Simulation summary

compound, space group, theory, result
Rh3Cu, No. 187, PBEsol, "C13 163.5 GPa; C33 415.6 GPa; C44 74.38 GPa; Hill-averaged Poisson ratio 0.319; speed of sound (longitudinal, polycrystalline) 5.785 km s⁻¹; speed of sound (shear waves, polycrystal) 2.984 km s⁻¹"
Bi2S2Se, No. 166, rVV10, C13 23.65 GPa; C33 42.46 GPa; C44 22.50 GPa; Hill-averaged Poisson ratio 0.260
Fe4CoSi, No. 123, PBEsol, "C13 183.5 GPa; C33 361.7 GPa; C44 145.6 GPa; largest single-site spin moment (m_max) 2.690 μ_B; Hill-averaged Poisson ratio 0.289; speed of sound (longitudinal, polycrystalline) 6.939 km s⁻¹"
Mg2MnNi3, No. 194, r²SCAN, "C13 65.99 GPa; C33 223.5 GPa; C44 48.28 GPa; largest single-site spin moment (m_max) 3.542 μ_B; Hill-averaged Poisson ratio 0.277; speed of sound (longitudinal, polycrystalline) 5.900 km s⁻¹"
Hf2PtS4Se2, P3m1, rVV10, C13 15.37 GPa; C33 40.20 GPa; C44 11.83 GPa; Hill-averaged Poisson ratio 0.243
VPd, P4/mmm, r²SCAN, "C13 149.2 GPa; C33 348.6 GPa; C44 125.4 GPa; Hill-averaged Poisson ratio 0.300; speed of sound (longitudinal, polycrystalline) 6.093 km s⁻¹; speed of sound (shear waves, polycrystal) 3.254 km s⁻¹"
BaRhCu2, No. 166, PBEsol, C13 19.25 GPa; C33 109.3 GPa; C44 8.88 GPa; Hill-averaged Poisson ratio 0.343
Ba3Lu2O6, No. 139, PBEsol, "C13 61.53 GPa; C33 147.3 GPa; C44 38.56 GPa; Hill-averaged Poisson ratio 0.315; speed of sound (longitudinal, polycrystalline) 4.537 km s⁻¹; speed of sound (shear waves, polycrystal) 2.360 km s⁻¹"
Sc2RhPd, No. 123, PBEsol, "C13 115.7 GPa; C33 179.2 GPa; C44 55.34 GPa; Hill-averaged Poisson ratio 0.352; speed of sound (longitudinal, polycrystalline) 5.149 km s⁻¹; speed of sound (shear waves, polycrystal) 2.463 km s⁻¹"
Cs2SnCl2I2, No. 139, PBEsol, C13 5.16 GPa; C33 26.66 GPa; C44 2.17 GPa; Hill-averaged Poisson ratio 0.326
Fe4CoPdNi2, No. 107, r²SCAN, "C13 166.0 GPa; C33 267.9 GPa; C44 95.50 GPa; largest single-site spin moment (m_max) 3.102 μ_B; Hill-averaged Poisson ratio 0.349; speed of sound (longitudinal, polycrystalline) 5.455 km s⁻¹"
VNi, No. 123, PBEsol, "C13 163.1 GPa; C33 376.4 GPa; C44 146.8 GPa; Hill-averaged Poisson ratio 0.321; speed of sound (longitudinal, polycrystalline) 6.650 km s⁻¹; speed of sound (shear waves, polycrystal) 3.415 km s⁻¹"
Mg2CdZnTe4, No. 160, PBEsol, "C13 27.20 GPa; C33 69.48 GPa; C44 11.62 GPa; Hill-averaged Poisson ratio 0.343; speed of sound (longitudinal, polycrystalline) 3.515 km s⁻¹; speed of sound (shear waves, polycrystal) 1.719 km s⁻¹"
RhPdGa, No. 107, PBEsol, "C13 175.1 GPa; C33 259.4 GPa; C44 97.15 GPa; Hill-averaged Poisson ratio 0.339; speed of sound (longitudinal, polycrystalline) 5.177 km s⁻¹; speed of sound (shear waves, polycrystal) 2.558 km s⁻¹"
FePd2Ni5, No. 139, PBEsol, "C13 180.0 GPa; C33 281.1 GPa; C44 128.7 GPa; largest single-site spin moment (m_max) 2.858 μ_B; Hill-averaged Poisson ratio 0.310; speed of sound (longitudinal, polycrystalline) 5.845 km s⁻¹"
Ag2WSe4, No. 121, rVV10, C13 15.29 GPa; C33 26.51 GPa; C44 12.55 GPa; Hill-averaged Poisson ratio 0.272
Ca3SeC3, P-6m2, PBEsol, "C13 21.39 GPa; C33 131.7 GPa; C44 27.35 GPa; Hill-averaged Poisson ratio 0.290; speed of sound (longitudinal, polycrystalline) 5.888 km s⁻¹; speed of sound (shear waves, polycrystal) 3.202 km s⁻¹"
CaMnIrGe2, I-4m2, PBEsol, C13 81.95 GPa; C33 183.3 GPa; C44 62.27 GPa; largest single-site spin moment (m_max) 2.644 μ_B; Hill-averaged Poisson ratio 0.279
ScVAu4, No. 123, PBEsol, C13 113.0 GPa; C33 281.3 GPa; C44 79.51 GPa; largest single-site spin moment (m_max) 1.550 μ_B; Hill-averaged Poisson ratio 0.349
Cd5Zn2Se7, R3m, PBEsol, C13 38.39 GPa; C33 93.88 GPa; C44 15.28 GPa; Hill-averaged Poisson ratio 0.354
Cs2MgI4, No. 139, PBEsol, C13 7.67 GPa; C33 26.09 GPa; C44 2.38 GPa; Hill-averaged Poisson ratio 0.326
FeIrPt6, No. 139, PBEsol, "C13 220.8 GPa; C33 391.9 GPa; C44 119.6 GPa; largest single-site spin moment (m_max) 3.192 μ_B; Hill-averaged Poisson ratio 0.330; speed of sound (longitudinal, polycrystalline) 4.595 km s⁻¹"
Ti2Ag3, No. 129, PBEsol, C13 106.8 GPa; C33 192.1 GPa; C44 80.62 GPa; largest single-site spin moment (m_max) 0.419 μ_B; Hill-averaged Poisson ratio 0.352
Fe4Pd4Ni, I4/mmm, PBEsol, "C13 180.0 GPa; C33 226.4 GPa; C44 83.65 GPa; largest single-site spin moment (m_max) 2.891 μ_B; Hill-averaged Poisson ratio 0.377; speed of sound (longitudinal, polycrystalline) 5.134 km s⁻¹"